Calculated properties

According to HSE06 hybrid DFT, an atomically thin sheet of Pb5S2I6 [C2/m] (1 ML) has a conduction band minimum below the vacuum level of 3.4 eV.
At the WC level, a neutral Ba vacancy (11-fold site) in Ba2SiS4 [Ama2] (28-atom cell) (remark: doubtful: the moment doesn't fit the electron count, so bands are partly filled on this k-mesh) shows a total magnetization of the cell of 1.01 Bohr magnetons and a largest local spin magnetic moment μ_spin of 0.477 Bohr magnetons.
At the PET-OMat-S (machine-learned potential) level, RuPt(11-20) surface [R-3m] (d_slab = 6.8 Å) shows a γ_surf of 2.3 J m⁻².
According to DFT (PBEsol), Rb2RuCl5Br [I4mm] has a V/N of 27 Å^3/atom.